First-principles data

With DFT (PBEsol), we obtain for Si2SSe3 [C2] an energy of formation of -0.47 eV/atom. Calculations on Au5ZnAl2 [Cmmm] with rSCAN yield a density of states within about 0.2 eV of the Fermi level of 0.190 states/eV per atom. With r2SCAN+D3(BJ), we obtain for ordered Mg0.75Cd0.25O [Pmmm, #47] a static permittivity of 15.2. With DFT (PBEsol), we obtain for Pb3MgSe2Te2 [R3m, #160] a bulk modulus of 50 GPa. With hybrid DFT (HSE06), we obtain for HgGeSb2 [R-3m] a volume of 25.2 Å³/atom. With hybrid DFT (HSE06), we obtain for Ru2Pt [P-6m2, #187] a computed band gap of 0.00 eV. With evGW0@PBEsol, we obtain for CsNaO [P4/nmm, #129] a computed band gap of 2.89 eV. Calculations on Cu2HgGeS2Te2 [C2] (+1% biaxial strain in the (010) plane) with DFT (r2SCAN) yield a lowest optical phonon at the zone centre (negative if imaginary) of 39.28 cm⁻¹.